DFT results

Calculations on W2IrPt (Pmmm) with DFT-LDA yield a formation energy from the elements of -0.28 eV atom⁻¹.